DFT results

## WMoS3Se, nanosheet
PBEsol results
remark: doubtful
electron affinity (EA): 4.09 eV

## AsSbSTe2, nanosheet
PW91 results
electron affinity (EA): 4.19 eV